Crystal & Symmetry & System & Theory & Result & experiment \\
\hline
ZrP2O5F4 & P21/m & - & r²SCAN+rVV10 & density 3.21 g/cm³; energy above competing phases 12 meV/atom; cohesive energy 5.59 eV/atom & - \\
SrMg5Ge3 & Cmcm & - & r²SCAN & density 3.42 g/cm³; energy above competing phases 65 meV/atom; cohesive energy 2.83 eV/atom; states at Fermi level 0.03 per eV per atom & - \\
Cs3Ba2SrBi3 & Amm2 & - & r²SCAN+rVV10 & density 5.41 g/cm³; energy above competing phases 102 meV/atom; cohesive energy 2.64 eV/atom & - \\
NaLiMgS2 & P3m1 & - & r²SCAN+rVV10 & density 2.05 g/cm³; energy above competing phases -6 meV/atom; cohesive energy 3.67 eV/atom & - \\
V3O4 & C2/c & - & r²SCAN+U & density 4.87 g/cm³; energy above competing phases 69 meV/atom & - \\
orthorhombic Ni4Nb2O9 & Pbcn & - & r²SCAN+U & density 5.90 g/cm³; energy above competing phases 12 meV/atom & - \\
BiSi2O4 & R-3m & - & r²SCAN+rVV10 & density 3.76 g/cm³; energy above competing phases 142 meV/atom; cohesive energy 5.84 eV/atom; states at Fermi level 0.03 per eV per atom & - \\
PtSnO4(CO2) & Pmn21 & - & r²SCAN+rVV10 & density 6.51 g/cm³; energy above competing phases 46 meV/atom; cohesive energy 5.11 eV/atom & - \\
Bi2PdHfO6 & P21/c & - & r²SCAN+rVV10 & density 9.55 g/cm³; energy above competing phases 12 meV/atom; cohesive energy 5.28 eV/atom & - \\
YFe5O8 & F-43m & - & r²SCAN & density 5.17 g/cm³; energy above competing phases 119 meV/atom; cohesive energy 5.50 eV/atom; states at Fermi level 0.51 per eV per atom & - \\
Ti4CoIr & Cmmm & - & r²SCAN & density 8.19 g/cm³; energy above competing phases 13 meV/atom; cohesive energy 5.63 eV/atom; states at Fermi level 0.64 per eV per atom & - \\
V5Ni & Cmcm & - & r²SCAN & density 6.81 g/cm³; cohesive energy 4.75 eV/atom; states at Fermi level 0.994 per eV per atom & - \\
PdS2O7 & I4/m & - & vdW-DF-cx & density 2.86 g/cm³; energy above competing phases 13 meV/atom & - \\
MnSnVO6 & Pbcn & - & r²SCAN+U+rVV10 & density 5.78 g/cm³; energy above competing phases 41 meV/atom & - \\
Sc3RhB2 & Pbcm & - & GGA-PBEsol & density 4.90 g/cm³; states at Fermi level 0.70 per eV per atom & - \\
Mg3SbP & R3c & - & r²SCAN & density 3.20 g/cm³; energy above competing phases 63 meV/atom; cohesive energy 2.82 eV/atom & - \\
AuGaHfO3 & P21/c & - & r²SCAN+rVV10 & density 10.91 g/cm³; energy above competing phases 81 meV/atom; cohesive energy 6.15 eV/atom; states at Fermi level 0.03 per eV per atom & - \\
Ga2IrO5 & R-3m & - & r²SCAN & density 6.68 g/cm³; energy above competing phases 254 meV/atom; cohesive energy 4.78 eV/atom; states at Fermi level 0.34 per eV per atom & - \\
Li2IrTeSe5 & P21/c & - & r²SCAN+rVV10 & density 6.41 g/cm³; energy above competing phases 30 meV/atom; cohesive energy 3.59 eV/atom; states at Fermi level 0.36 per eV per atom & - \\
TiSi & Cmcm & - & r²SCAN & density 4.28 g/cm³; cohesive energy 5.47 eV/atom; states at Fermi level 0.309 per eV per atom & TiSi (Pnma): density = 4.32 g/cm³ (X-ray) \\
CuCoInO4 & P4122 & - & r²SCAN+U & density 6.30 g/cm³; energy above competing phases 87 meV/atom & - \\
Lu2TeO6 & P2/c & no spin & r²SCAN & density 8.72 g/cm³; cohesive energy 5.84 eV/atom & - \\
MgSc3GeN5 & Cmc21 & - & r²SCAN & density 4.44 g/cm³; energy above competing phases 84 meV/atom; cohesive energy 5.68 eV/atom & - \\
Mg6As & Pm & - & r²SCAN & density 2.33 g/cm³; energy above competing phases 51 meV/atom; cohesive energy 2.11 eV/atom; states at Fermi level 0.28 per eV per atom & - \\